Within PBEsol, the ordered W0.5Mo0.5Si2 (100) surface in C2/m (film 4.1 angstroms in thickness) is found to have a work function Φ of 4.66 eV.
The (101) surface of TiV4Si3 in I4/mcm (4.2 Å film) was studied in r2SCAN, where its work function Φ equals 4.25 eV.
Within PBE+D3(BJ), a two-dimensional structure of ZnMnPCl in R3m (N = 2 layers) (remark: not the ground state; doubtful) is found to have a work function Φ of 4.61 eV.
A (010) film of CoFe (about 8 Å thick ({110} on the underlying cubic axes)) was studied in PBEsol, where its work function Φ equals 5.06 eV.
Within PBEsol, the (100) surface plane of titanium monoselenide (TiSe) in Pnma (film 12.8 angstroms in thickness) is found to have a work function Φ of 4.76 eV.
Within PW91, the VTaC2 (110) surface in P4/mmm (film 4.3 angstroms in thickness) is found to have a work function Φ of 3.64 eV.
Within PBEsol, the face-centered cubic lithium (001) surface (film 6.5 angstroms in thickness) is found to have a work function Φ of 3.19 eV. When Li (phase not stated) is measured, the work function is 2.9 eV (polycrystal, not well substantiated, field emission).
Within optB88-vdW, the FeMoP (010) surface in Pnma (film 7.3 angstroms in thickness) is found to have a work function Φ of 4.50 eV.
The (111) surface of L12 TaCo3 in Pm-3m (4.1 Å film) was studied in PBE, where its work function Φ equals 4.71 eV.
the L10 FeNi (101) surface in P4/mmm (film 8.2 angstroms in thickness) was studied in PBE, where its work function Φ equals 4.87 eV.
The (101) surface plane of iron(II) oxide (FeO) in P4_2/mmc (film 9.7 angstroms in thickness) was studied in revPBE (remark: not the ground state), where its work function Φ equals 4.39 eV. As measured, FeO (NaCl type, Fm-3m) has a work function of 3.85 eV.
A sheet of MoSTe in P3m1 (4 layers) was studied in LDA (remark: doubtful), where its work function Φ equals 5.24 eV.
the NiAs-type vanadium phosphide (10-10) surface (film 10.7 angstroms in thickness) was studied in LDA, where its work function Φ equals 4.99 eV.
Within PBEsol, the (10-10) surface of Hf2S in P63/mmc (11.6 Å film) is found to have a work function Φ of 3.97 eV.
Within PBE, the ordered Sc0.8In0.2N (100) surface in C2/m (film 4.6 angstroms in thickness) is found to have a work function Φ of 3.26 eV.
A sheet of ZrSnS4 in P2/m (4 layers) was studied in PBEsol, where its work function Φ equals 6.46 eV.
The (111) surface of Ir2P in Fm-3m (16.1 Å film) was studied in PBE, where its work function Φ equals 5.00 eV.
Within PBEsol, P substituting for Te (PTe) in a sheet of PtTiSe3Te (1 out of 6) (remark: doubtful) is found to have a work function Φ of 4.65 eV.
Within PBEsol, the ordered W0.5Mo0.5C (10-10) surface in P-3m1 (film 10.1 angstroms in thickness) is found to have a work function Φ of 4.78 eV.
Within PBEsol+D3(BJ), the (100) surface of AgAl in P2/m (8.6 Å film) is found to have a work function Φ of 4.21 eV.
the Al5Co2 (100) surface in C2/m (film 4.2 angstroms in thickness) was studied in WC, where its work function Φ equals 4.22 eV.
the B2 cobalt aluminide (110) surface (film 10.0 angstroms in thickness) was studied in PBEsol, where its work function Φ equals 4.96 eV.
Within r2SCAN+rVV10, a two-dimensional structure of indium(III) telluride (In2Te3) in R-3m (N = 2 layers) is found to have a work function Φ of 5.39 eV.
Within revPBE, the (10-10) surface plane of diniobium carbide (Nb2C) in P-3m1 (film 10.9 angstroms in thickness) is found to have a work function Φ of 2.58 eV.